Computed values

Within PBE, HgZnTe2 in P-4m2 is found to have a lattice parameter along the a axis of 4.523 Å and a c of 6.450 Å. Ti2PbSrO6 in Pmm2, No. 25 was studied in r2SCAN, where its lattice parameter along the a axis equals 3.895 Å, its lattice parameter b equals 7.807 Å and its c equals 4.067 Å. A two-dimensional structure of lanthanum tritelluride was studied in PBEsol, where its lattice parameter along the a axis equals 4.000 Å, its lattice parameter b equals 6.312 Å and its thickness excluding van der Waals radii equals 7.571 Å. Within PBE, hafnium titanate in P2_1/m, No. 11 is found to have a lattice parameter along the a axis of 6.083 Å, a lattice parameter b of 3.637 Å, a c of 6.934 Å, a density of 6.770 g/cc, an average nearest-neighbor distance of 1.911 Å and an angle β between the conventional lattice vectors a and c of 111.8 degrees. In experiments on HfTiO4 (Pbcn), the density is 7.21 g/cm³. Zn at the Cd position in cadmium metasilicate in R32, No. 155 (1 in 8) was studied in PBE, where its lattice parameter along the a axis equals 5.260 Å, its c equals 13.07 Å, its average bond length at the dopant site (3 nearest neighbors) equals 1.914 Å and its per-atom volume change ΔV/V_0 equals -1.051 %. GeBi2Te4 in R3m, No. 160 was studied in rev-vdW-DF2, where its lattice parameter along the a axis equals 4.353 Å, its c equals 41.58 Å, its density equals 7.310 g/cc, its average nearest-neighbor distance equals 3.039 Å and its mean interlayer distance equals 13.86 Å. As measured, GeBi2Te4 (hexagonal, R-3m) has a density of 7.54 g/cm³. Within PBE, periclase (magnesium oxide) is found to have a lattice parameter along the a axis of 4.254 Å, a density of 3.479 g/cc, an average nearest-neighbor distance of 2.127 Å and a shortest interatomic contact of 2.127 Å. Measurements on it find a = 4.213 Å (bulk) and a density of 3.58 g/cm³ (periclase, 298 K). BeGeAs2 in R3m was studied in LDA, where its lattice parameter along the a axis equals 3.792 Å, its c equals 18.48 Å, its density equals 5.011 g/cc, its average nearest-neighbor distance equals 2.276 Å and its shortest interatomic contact equals 2.229 Å. Within PBEsol, MoW2Si6 in C222, No. 21 is found to have a lattice parameter along the a axis of 4.576 Å, a lattice parameter b of 7.933 Å, a c of 6.593 Å, a density of 8.771 g/cc, an average nearest-neighbor distance of 2.556 Å and a shortest interatomic contact of 2.550 Å. Si2GeSn in P-6m2, No. 187 was studied in PBEsol, where its lattice parameter along the a axis equals 4.052 Å and its c equals 13.45 Å. W5S6Se4 in Cm, No. 8 was studied in PBE+D3(BJ), where its lattice parameter along the a axis equals 12.57 Å, its lattice parameter b equals 3.209 Å, its c equals 14.45 Å, its density equals 8.547 g/cc, its average nearest-neighbor distance equals 2.437 Å and its angle β between the conventional lattice vectors a and c equals 107.9 degrees. NiCoIrSi6 in Imm2, No. 44 was studied in PBEsol, where its lattice parameter along the a axis equals 3.824 Å, its lattice parameter b equals 5.527 Å and its c equals 11.51 Å.